Computed values

Ce-substituted α-Ga$_{2}$O$_{3}$ (R-3c) ([Ce] = 1.3×10²¹ cm⁻³, 3.12% of Ga sites), neutral dopants in a periodic supercell, undoped r2SCAN lattice parameters, without SOC / HSE06 on r2SCAN geometries (remark: not checked against measurements) / computed forbidden energy gap of the dopant-free host: 4.616 eV / computed gap between occupied and unoccupied bands of the doped supercell at the sampled k-points: 1.037 eV
2H-MoS$_{2}$ (P63/mmc) substitutionally doped with nitrogen to 7.7×10²⁰ cm⁻³ (2.08% of the sulfur sites), neutral dopants periodically arranged in the layered bulk, cell fixed to the undoped r2SCAN+rVV10 one, spin-orbit interaction omitted / HSE06 on r2SCAN+rVV10 geometries (remark: not checked against measurements) / computed forbidden energy gap of the dopant-free host: 1.489 eV